MS-B86bl gives GdTlS2 (R-3m, rhombohedral) a net magnetization of 1.75 μ_B/atom.
PBEsol+U gives Sr2UMnO6 (Fm-3m) a net magnetization of 0.50 μ_B/atom.
MS-B86bl predicts that Fe6PtNi (I4/mmm, tetragonal) has a net magnetization of 2.16 μ_B/atom.
r²SCAN predicts that Ti2TaNbNi2Al10 (I4/mmm, tetragonal) has a net magnetization of 0.18 μ_B/atom.